Crystal, Functional, Interface distance d_int [Å]
Nb(110)/SrO(110) interface, r2SCAN+rVV10, 2.30
Ni(111)/CaF2(110) interface, r2SCAN+rVV10, 2.28
RuAl(110)/polar orthorhombic hafnia-type HfO2(110) interface, r2SCAN+rVV10, 2.10
AgMg(110)/ThO2(111) interface, r2SCAN+rVV10, 2.32
Ag(001)/Ti-ended PbTiO3(100) interface, r2SCAN+rVV10, 2.40
Cu(001)/Pb-ended PbTiO3(100) interface, r2SCAN+rVV10, 2.34
Re(0001)/Y2SiO5(−111) interface, r2SCAN+rVV10, 2.26
TiN(001)/NaCl(001) interface, r2SCAN+rVV10, 3.12
Cr(110) on La2SiO5(100) (X1 oxyorthosilicate structure), r2SCAN+rVV10, 1.71
Rh(111)/Sr-ended SrSnO3(010) interface, r2SCAN+rVV10, 2.35
Cr(110) on LiTaO3(10−10) (lithium niobate structure), r2SCAN+rVV10, 1.53
Ag(001)/brookite-type TiO2(110) interface, r2SCAN+rVV10, 1.87
Ga(010)/Li3PO4(110) interface, r2SCAN+rVV10, 2.62
Ta(110)/SrHfO3(001) interface, r2SCAN+rVV10, 1.75
Au(111) on ZrO2(100) (polar orthorhombic hafnia structure), r2SCAN+rVV10, 2.30
In(101)/YPO4(100) interface, r2SCAN+rVV10, 2.42